{"compound": "Ag3(SeO4)F", "space_group": "P-43m", "method": "r²SCAN", "isochoric specific heat at 298 K [J/(g K)]": 0.387}
{"compound": "BCl3", "space_group": "P63/m", "method": "r2SCAN+rVV10", "isochoric specific heat at 298 K [J/(g K)]": 0.675}
{"compound": "CsCd4P3", "space_group": "P4/mmm", "method": "r2SCAN+rVV10", "isochoric specific heat at 298 K [J/(g K)]": 0.282}
{"compound": "PuH₂CP₂O₆", "space_group": "C2/m", "method": "r²SCAN", "isochoric specific heat at 298 K [J/(g K)]": 0.409}
{"compound": "BaYTe2F", "space_group": "P4/mmm", "method": "r2SCAN+rVV10", "isochoric specific heat at 298 K [J/(g K)]": 0.238}
{"compound": "K3 S4 V1", "space_group": "Pnma", "method": "r2SCAN+rVV10", "isochoric specific heat at 298 K [J/(g K)]": 0.614}
{"compound": "B6 Br1 Cs3 H12 Se4", "space_group": "P6₃mc", "method": "r²SCAN", "isochoric specific heat at 298 K [J/(g K)]": 0.403}
{"compound": "Ga7AlAs8", "space_group": "F-43m", "method": "r²SCAN", "isochoric specific heat at 298 K [J/(g K)]": 0.330}